We ran PBEsol+DMFT on MnFe₃Ni(110) [I4mm, tetragonal] (3.9-Å-thick slab) and found that its largest persistent d-electron local moment in the paramagnet is 2.605 Bohr magnetons and its max. instantaneous d moment is 3.105 Bohr magnetons.